{"compound": "MnFe5Al3", "space_group": "Fmm2, No. 42", "method": "GGA-PBEsol", "remark": "doubtful", "density of states within about 0.4 eV of the Fermi level [states/eV per atom]": 0.869, "spin polarisation near the Fermi level [%]": 1.21, "shear modulus (Hill average) [GPa]": 89.09, "Young's modulus (Hill average) [GPa]": 229.6, "highest zone-centre vibration of the computed cell [cm⁻¹]": 388.5, "largest spin moment on one atom [μB]": 1.438}
{"compound": "Hf2TaNb3N6", "space_group": "R32, No. 155", "method": "HSE06 hybrid DFT", "density of states within about 0.4 eV of the Fermi level [states/eV per atom]": 0.254}
{"compound": "V2MoRuN2", "space_group": "C2", "method": "vdW-DF-C09", "density of states within about 0.4 eV of the Fermi level [states/eV per atom]": 0.660}
{"compound": "TaMoSi4C6", "space_group": "P3m1, No. 156", "method": "r2SCAN meta-GGA", "density of states within about 0.4 eV of the Fermi level [states/eV per atom]": 0.293}
{"compound": "Pt3Tl", "space_group": "Pm-3m", "method": "DFT-LDA", "density of states within about 0.4 eV of the Fermi level [states/eV per atom]": 0.707, "highest zone-centre vibration of the computed cell [cm⁻¹]": 177.9}
{"compound": "W2TiMoSe8", "space_group": "Pmm2", "method": "r²SCAN+rVV10", "density of states within about 0.4 eV of the Fermi level [states/eV per atom]": 0.293}
{"compound": "WRe3S6Te2", "space_group": "P3m1", "method": "MS0", "density of states within about 0.4 eV of the Fermi level [states/eV per atom]": 0.544, "spin polarisation near the Fermi level [%]": 10.13, "largest spin moment on one atom [μB]": 0.386}
{"compound": "Fe3GaSi2", "space_group": "P6/mmm, No. 191", "system": "under biaxial strain of -1.6% in the (0001) plane", "method": "r²SCAN+SOC", "density of states within about 0.4 eV of the Fermi level [states/eV per atom]": 0.336, "largest spin moment on one atom [μB]": 1.930, "largest orbital moment on one atom, in size [μB]": 0.041}
{"compound": "In4Ni4BiSb3", "space_group": "P-43m, No. 215", "method": "DFT-LDA", "density of states within about 0.4 eV of the Fermi level [states/eV per atom]": 0.443}
{"compound": "IrRuNi2Si2", "space_group": "P4mm, No. 99", "method": "TPSS", "density of states within about 0.4 eV of the Fermi level [states/eV per atom]": 0.926, "spin polarisation near the Fermi level [%]": -8.95, "largest spin moment on one atom [μB]": 0.547}
{"compound": "Hf4IrAu", "space_group": "P4/mmm, No. 123", "method": "mBEEF", "density of states within about 0.4 eV of the Fermi level [states/eV per atom]": 0.541}
{"compound": "Mn3Fe2RuNi3Ga3", "space_group": "Imm2, No. 44", "method": "GGA-PBEsol", "density of states within about 0.4 eV of the Fermi level [states/eV per atom]": 0.698, "spin polarisation near the Fermi level [%]": 50.17, "shear modulus (Hill average) [GPa]": 91.09, "Young's modulus (Hill average) [GPa]": 238.8, "highest zone-centre vibration of the computed cell [cm⁻¹]": 289.5, "largest spin moment on one atom [μB]": 2.821}
{"compound": "KRb3H4Po4", "space_group": "Imm2, No. 44", "method": "DFT-LDA", "density of states within about 0.4 eV of the Fermi level [states/eV per atom]": 0.412}
{"compound": "Ca2Ag8ZnHg", "space_group": "P-6m2", "method": "HSE06 hybrid DFT", "density of states within about 0.4 eV of the Fermi level [states/eV per atom]": 0.327}
{"compound": "In7N3Sb4", "space_group": "R3, No. 146", "method": "HSE06 hybrid DFT", "density of states within about 0.4 eV of the Fermi level [states/eV per atom]": 0.198}
{"compound": "Ca3MnCuO5", "space_group": "Imm2, No. 44", "method": "LDA+SOC", "density of states within about 0.4 eV of the Fermi level [states/eV per atom]": 0.203, "largest spin moment on one atom [μB]": 2.995, "largest orbital moment on one atom, in size [μB]": 0.013}
{"compound": "Ca2NiRh", "space_group": "Immm", "method": "HSE06 hybrid DFT", "density of states within about 0.4 eV of the Fermi level [states/eV per atom]": 0.321, "highest zone-centre vibration of the computed cell [cm⁻¹]": 241.1}
{"compound": "HfZrV10", "space_group": "C2/m, No. 12", "method": "DFT-LDA", "density of states within about 0.4 eV of the Fermi level [states/eV per atom]": 1.649}
{"compound": "Ta2NbV3Mn6", "space_group": "Cmmm", "system": "+1% biaxial strain in the (010) plane", "method": "HSE06 hybrid DFT", "density of states within about 0.4 eV of the Fermi level [states/eV per atom]": 0.206, "energy relative to the unstrained cell [meV/atom]": 3.571, "mean in-plane stress, positive in tension [GPa]": 4.478}
{"compound": "Ti2Pb", "space_group": "Cmcm, No. 63", "method": "r2SCAN meta-GGA", "density of states within about 0.4 eV of the Fermi level [states/eV per atom]": 0.909}
{"compound": "LaSi2", "space_group": "P6/mmm, No. 191", "method": "DFT-LDA", "density of states within about 0.4 eV of the Fermi level [states/eV per atom]": 0.628}
{"compound": "CaCu2O3", "space_group": "Pmmn, No. 59", "method": "HSE06 hybrid DFT", "density of states within about 0.4 eV of the Fermi level [states/eV per atom]": 0.199}
{"compound": "Sr2Fe2MnCoSi4", "space_group": "C222, No. 21", "method": "PBEsol+SOC", "density of states within about 0.4 eV of the Fermi level [states/eV per atom]": 0.830, "largest spin moment on one atom [μB]": 1.593, "largest orbital moment on one atom, in size [μB]": 0.014}
{"compound": "Sn2PbSi", "space_group": "I-42d, No. 122", "method": "SG4", "density of states within about 0.4 eV of the Fermi level [states/eV per atom]": 0.125}